First-principles data

Calculations on Al substituting for Si (Al_{Si}) (next to 2 C) in Si4C3Ge (Pmm2) (substitution level 1/16) with PBEsol yield a substitution energy of -1.03 eV. Calculations on a (110)-oriented surface of scandium gallium aluminum nitride Sc2GaAlN4 (P4/mmm) (4.3-Å-thick slab) with PBE yield an ionization potential of 3.66 eV. Calculations on Si substituting for P (site 5 of 6) in In2GaP3 (P3m1) (16.7% Si) with LAK (remark: doubtful) yield a net spin moment of the cell of 0.110 μB and a largest spin moment on one atom of 0.031 μB. Calculations on a neutral Nb vacancy (V_{Nb}) in lutetium niobium oxide LuNbO4 (P2/c) (calculated in a cell of 24 atoms) with r2SCAN (remark: doubtful) yield a largest spin moment on one atom of 0.945 μB.